{"compound": "A-type La2O3", "system": "(Hf(La) + Zr(La)) complex, charge +2, on the O site with 4 La at 2.37 to 2.45 Å, atom: Zr with 5 O at 2.01 to 2.16 Å, part of the defect", "method": "HSE06 ΔSCF on r²SCAN geometries", "remark": "such values missed their lab check, which had only other elements", "core-level Zr 3d binding-energy shift (relative to Zr on La's site at charge +1) [eV]": -0.07}
{"compound": "monoclinic ZrO2", "system": "(C(O) + La(Zr)) complex, charge +3, on the O site with 3 Zr at 2.05 to 2.16 Å, atom: Zr with 6 O at 2.09 to 2.22 Å and 1 C at 2.47 Å, 2.3 Å from the defect", "method": "PBEsol ΔSCF on r²SCAN geometries", "remark": "such values missed their lab check, which had only other elements", "core-level Zr 3d binding-energy shift (relative to the perfect crystal) [eV]": 0.49}
{"compound": "(100)-oriented orthorhombic Hf0.5Zr0.5O2 on amorphous SiO2", "system": "Zr atom (bonded to 1 H at 2.03 Å and 6 O at 2.07 to 2.50 Å; bonded to the added H; 1.4 Å into the orthorhombic Hf0.5Zr0.5O2 from the interface) at an O vacancy with added 2 H (charge +2; 0.7 Å into the amorphous SiO2 from the interface) in a stack", "method": "HSE06 ΔSCF", "remark": "atoms' shifts narrowly missed their lab check; one small model of the interface; the alloy is an ordered stand-in; includes a wider rearrangement of the stack", "core-level Zr 3d binding-energy shift (relative to the mean line inside the orthorhombic Hf0.5Zr0.5O2 without the defect) [eV]": 0.79}
{"compound": "Hf0.5Zr0.5O2/SiO2 on Si(001)", "system": "Zr atom (bonded to 6 O at 2.03 to 2.28 Å and 1 H at 2.05 Å; bonded to the added H; 5.0 Å into the amorphous Hf0.5Zr0.5O2 from the SiO2/Hf0.5Zr0.5O2 interface nearest the channel's upper face) at interstitial H (charge -1; 4.7 Å into the amorphous Hf0.5Zr0.5O2 from the SiO2/Hf0.5Zr0.5O2 interface nearest the channel's lower face) in a stack", "method": "PBEsol ΔSCF on HSE06 geometries", "remark": "atoms' shifts narrowly missed their lab check; one small model of the interface; a final state kept from drawing electrons into an empty level", "core-level Zr 3d binding-energy shift (relative to the mean line inside the amorphous Hf0.5Zr0.5O2 without the defect) [eV]": -0.35, "initial-state part of the Zr 3d shift (relative to the mean line inside the amorphous Hf0.5Zr0.5O2 without the defect) [eV]": -0.24, "final-state (screening) part of the Zr 3d shift (relative to the mean line inside the amorphous Hf0.5Zr0.5O2 without the defect) [eV]": -0.11}
{"compound": "cubic Y2O3", "space_group": "Ia-3", "system": "Hf on Y's site next to Zr on Y's site, charge 0, on the Y site with 6 O at 2.25 to 2.33 Å, atom: Zr with 5 O at 2.09 to 2.36 Å, part of the defect", "method": "PBEsol ΔSCF on r²SCAN geometries", "remark": "such values missed their lab check, which had only other elements", "core-level Zr 3d binding-energy shift (relative to Zr on Y's site at charge +1) [eV]": -1.63}
{"compound": "orthorhombic Hf0.5Zr0.5O2 sandwiched between two TiN(111) electrodes", "system": "Zr atom (bonded to 7 O at 2.02 to 2.41 Å; 4.0 Å from the defect's centre; 2.7 Å into the orthorhombic Hf0.5Zr0.5O2 from the electrode's outer plane that the polarization points towards) at Cl on O's site (1.6 Å into the orthorhombic Hf0.5Zr0.5O2 from the electrode's outer plane that the polarization points towards) in a stack", "method": "PBEsol ΔSCF on r²SCAN geometries", "remark": "atoms' shifts narrowly missed their lab check; one small model of the interface; includes a wider rearrangement of the stack; atoms move off their sites; the stack's own moments are left out; without the defect, a final state screened by an electron from the metal, up to 1 eV under the poorly screened one; a final state screened by an electron from the metal, up to 1 eV under the poorly screened one", "core-level Zr 3d binding-energy shift (relative to the same atom without the defect) [eV]": -0.03, "initial-state part of the Zr 3d shift (relative to the same atom without the defect) [eV]": -0.05, "final-state (screening) part of the Zr 3d shift (relative to the same atom without the defect) [eV]": 0.02}
{"compound": "cubic Sc2O3", "space_group": "Ia-3, cubic", "system": "(Zr(Sc) + V(O)) complex, charge -1, on the Sc site with 6 O at 2.08 to 2.16 Å, atom: Zr with 5 O at 2.08 to 2.29 Å, part of the defect", "method": "r²SCAN ΔSCF", "remark": "such values missed their lab check, which had only other elements", "core-level Zr 3d binding-energy shift (relative to Zr on Sc's site at charge +1) [eV]": -2.53, "initial-state part of the Zr 3d shift (relative to Zr on Sc's site at charge +1) [eV]": -1.42, "final-state (screening) part of the Zr 3d shift (relative to Zr on Sc's site at charge +1) [eV]": -1.11}